According to r2SCAN+rVV10, the point defect Cr_i in zinc-blende indium monoarsenide has a Q_Bader(Cr), q = +2 of 0.85 e and a Q_Bader(Cr), q = +1 of 0.72 e.
According to PBEsol + defect scattering theory, Ni on Al's site in Al3Zr (I4/mmm) (the 4d Al site, D023 structure) (remark: not checked against measurements) has an isotropic average of the dilute-limit defect resistivity per at.% of 18.1 μΩ cm per at.%.
At the LAK on r2SCAN geometries level, an In atom (bonded to 5 O at 2.04 to 2.39 Å) in reduced-density amorphous InGaZnO4 (ρ = 5.53 g cm⁻³) (defect-free, melt-quenched sample 5) (remark: such values missed their lab check, which had only other elements; a learned potential made the glass) shows a ¹¹⁵In quadrupolar coupling constant C_Q of 288 MHz.
At the HSE06 (partly with r2SCAN force constants) + T-matrix and Boltzmann transport level, the point defect Na_In in cubic indium sesquioxide (neutral defect on the C2 indium site) (remark: the same calculation in r2SCAN missed its lab check) shows a defect concentration giving Δκ_L/κ_L,0 = −10% at 300 K of 5.1e+19 per cm³ and a defect concentration giving Δκ_L/κ_L,0 = −50% at 300 K of 8.9e+20 per cm³.
According to ωB97M(2) with measured sublimation enthalpies and rev-vdW-DF2's formation energy of the solid, the reaction Ni(PF3)4(g) + Al(CH3)3(g) → NiAl(s) + 4 PF3(g) + 3/2 C2H6(g) (remark: the same calculation in ωB97M-V missed its lab check) has a ΔH_rxn(298 K) of 1.73 eV.
At the DD-PBE0 on HSE06 geometries level, F on O's site next to interstitial F in monoclinic HfO2 (P21/c) (charge -1, spin 1/2, on the O site with 3 Hf at a mean 2.08 Å, about C1 symmetry, nucleus: Hf with 7 O at 2.07 to 2.30 Å, 3.27 Å from the atom with the most spin) shows a spin density integrated over the atom's Voronoi cell of 0.179 electrons.
At the RPBE on r2SCAN geometries level, one impact of a neutral 35 eV Ar atom on Si(100)-(2×1) surface with all dimers doubly occupied by F (one per dimer atom) (incident along the normal, on a line that passes 1.31 Å from Si 2.5 Å below the top and 0.63 Å from Si 3.9 Å below the top, slab at 0 K, at the moment of the greatest force on the projectile) (remark: not checked against measurements; one trajectory, not a mean) shows a relative potential energy (reference: substrate at rest, projectile far from the surface) of 18.99 eV.
At the rev-vdW-DF2 level, the reaction Mo((CH3)3CN)2(CH3)Cl* → Mo((CH3)3CN)2Cl* + CH3* on Mo(110) (remark: further bonds break past the saddle) shows a length of the breaking Mo-C bond in the transition state of 3.05 angstrom, an absolute value of the transition-state imaginary frequency, frozen slab of 181 1/cm, a transition-state net Bader charge of the adsorbate of -2.46 e and a ZPE correction to E_a,fwd of -0.03 eV.
According to GGA-PBEsol, a single Mo adatom on one layer of pseudomorphic Au on Ru(0001) (remark: not checked against measurements; the added element's arrangement is assumed) has a hopping diffusion barrier E_hop along the lowest-barrier direction of 0.039 eV.
According to r2SCAN + harmonic transition-state theory, a silicon dangling bond back-bonded to three silicon atoms near the interface of HfO2 with Si(001) (0.6 Å into the Si from interface 1, the upper (001) face of Si against HfO2, total charge 0, reaction: Si-H → bare Si + H in a nearby bond) (remark: one path at one site in one model; only H's modes are counted; no tunnelling; the same calculation in HSE06 missed its lab check) has a hydrogen-to-deuterium isotope effect on the forward reaction rate at 125 °C of 2.1 and a hydrogen-to-deuterium isotope effect on the forward reaction rate at 400 °C of 1.7.
According to r2SCAN+rVV10, wurtzite-structure AlN with 33.3% of its cation sites occupied by Er (zero external stress, random alloy modelled by one Al32Er16N48 SQS) has an average Bader charge per Al atom of 2.48 e, an average Bader charge per Er atom of 1.89 e and an average Bader charge per N atom of -2.29 e.
At the RPBE//rev-vdW-DF2 level, Cu(111) with adsorbed CHCHCHCHCC (remark: the same calculation in rev-vdW-DF2 missed its lab check) shows an energy of formation from CH4(g) and H2(g) of 10.84 eV.